First-principles data

Crystal, Space group, Case, Theory, Remark, Result
CaHf2O5, Cmcm, -1.5% biaxial strain in the (001) plane, MACE-MPA-0 (machine-learned potential), -, volume 14.6 Å³ per atom
ordered Al₀.₂₅In₀.₇₅As, "P4̄3m, no. 215", -, DFT-r2SCAN, without LO-TO splitting, top optical phonon 328 cm⁻¹